Crystal & System & Functional & Remark & ¹⁷O NMR quadrupolar coupling parameter C_Q [MHz] \\
\hline
amorphous InGaZnO4 of low density (5.24 g/cm³) & O atom (bonded to 2 In and 1 Zn; 3.88 Å from the defect) at interstitial H (charge -1; as a hydroxyl; nearest metals In at 2.6 Å, In at 2.6 Å, Ga at 2.7 Å, Ga at 2.8 Å and In at 2.8 Å) & HSE06 on r²SCAN geometries & such values missed their lab check; a learned potential made the glass; metals trap two of the electrons, and in HSE06 such forms are almost never as stable as charge +1 & 4.46 \\